Crystal; Symmetry; Case; Functional; Remark; Result
cubic TiSrO3; -; palladium incorporated on the strontium sublattice (Pd(Sr)); hybrid DFT (HSE06); "less sure for a partly filled d or f shell; the host's gap is unsure"; "(-1/0) acceptor level above the valence band 2.73 eV; (-1/0) acceptor level below the conduction band 0.60 eV; (-2/-1) double acceptor level above the valence band 2.98 eV; (-2/-1) double acceptor level below the conduction band 0.35 eV"
diffusion of the interstitial N along the coincidence interface of C54 TiSi2(001) with Ru(0001); -; matched at 1:3 surface cells, rotated by 29.9°, Ru strained by 2% and 1.4%, with a the shortest axis and c the longest; RPBE; "the same calculation in r2SCAN missed its lab check; an idealized interface"; "activation energy for migration along [110] 0.63 eV; E_m (in-plane, ⊥ [110]) 0.73 eV; minimum migration barrier over directions, relative to the bulk value -0.19 eV; migration barrier in the easiest direction minus the bulk's, plus the segregation energy -0.48 eV"
a-HfO2 with 6.7 OH nm⁻²; -; one impact of a neutral 25 eV Ar atom, normal incidence, impact parameters 1.81 Å to H (0.8 Å deep) and 1.95 Å to O (1.2 Å deep), slab at 0 K, depth measured from the topmost host atom, positive inward; r2SCAN molecular dynamics; "one trajectory, not a mean; a learned potential made the glass"; "r(projectile–nearest atom) at t = 37.6 fs 2.04 Å; r(projectile–nearest atom) at t = 45.9 fs 1.82 Å; r(projectile–nearest atom) at t = 53.4 fs 1.87 Å; r(projectile–nearest atom) at t = 77.4 fs 2.39 Å; r(projectile–nearest atom) at t = 113.4 fs 2.47 Å; r(projectile–nearest atom) at t = 140.4 fs 2.07 Å"
4H-SiC; P63mc; silicon monovacancy neighboring a carbon monovacancy (V(Si)–V(C)), most favourable atomic arrangement for each defect charge; DD-r2SCAN; "the spin is unsure; not checked against measurements"; "ΔV_rel (q = +1, E_F = E_V) 0.6 Å³; relaxation volume in charge state +1 with the Fermi level at the conduction band minimum 1.1 Å³; strain derivative of the defect formation energy, dE_f/dε, for biaxial tension in the (001) plane, q = +1, E_F at the VBM 34 meV/%; strain derivative of the defect formation energy for uniaxial stress along [100] (tensile strain positive), charge state +1, E_F at the VBM, minimum over defect orientations -4 meV/%; max ∂E_form/∂ε for [100] uniaxial stress, tension positive, maximum taken over orientations, charge state q = +1, ε_F = VBM 23 meV/%"